HSE06 gives monoclinic MoBr4 in C2/m a magnetic moment per atom of 0.20 μB per atom.
r2SCAN gives InGa4P2N2Sb in Cm an avg. distance from P to its 4 NNs of 2.387 Å and an avg. distance from N to its 4 NNs of 2.095 Å.
GW (G₀W₀@r2SCAN) gives tetragonal AlNaSe2 in I-42d a calculated band gap Eg of 4.29 eV.
r2SCAN+rVV10 predicts that the (100) surface of ScMnRuSi2 in I-4m2 (7.7 Å film) (remark: doubtful: it includes the strain energy of another functional's geometry) has a surface energy of 2.38 J/m2.
r2SCAN predicts that tetragonal Ga4NiTi5(110) in P4/mmm (3.9 Å thick film) has a calculated band gap Eg of 0.00 eV.
PBEsol gives a neutral missing Ni atom (site 4 of 5) in tetragonal ZnNi14Ta in P4/mmm (cell size N_atoms = 32) an electronic density of states near the Fermi level (within about 0.4 eV) of 1.346 states/eV per atom, a spin polarization near the Fermi level of -38.71 %, a total spin magnetic moment of the cell of 9.764 μB and a largest local spin magnetic moment μ_spin of 0.698 μB.
HSE06 predicts that a neutral Bi-on-In antisite (site 2 of 3) in monoclinic Bi4Sn2In5 in P2/m (cell size N_atoms = 33) has an electronic density of states near the Fermi level (within about 0.4 eV) of 0.435 states/eV per atom.
r2SCAN gives the (10-10) surface of CoPdSn2 in P-3m1 (6.8 Å film) an electronic density of states near the Fermi level (within about 0.2 eV) of 0.625 states/eV per atom.
HSE06 predicts that monoclinic BiIn2SbS4 in P2/m (remark: doubtful: it includes the strain energy of another functional's geometry) has an enthalpy of mixing ΔH_mix from the R-3m end members InBiS2 and InSbS2 of -1.034 meV/atom.
PET-OMat-S (machine-learned potential) predicts that rhombohedral Ni2TiHf(11-20) in R-3m (8.3 Å thick film) has a surface energy of 1.77 J/m2.
PBEsol gives tetragonal Ag2ScY3 in P4/mmm an elastic stiffness coefficient c33 of 79.39 GPa, an elastic stiffness coefficient c44 of 39.06 GPa, a Hill-averaged Poisson ratio of 0.292, a vL (polycrystal) of 4.143 km/s, a polycrystalline transverse sound velocity of 2.246 km/s and a Debye temperature (elastic) of 256.9 K.
vdW-DF3-opt2 predicts that rhombohedral CuLaO3 in R-3c has an electronic density of states near the Fermi level (within about 0.4 eV) of 0.249 states/eV per atom.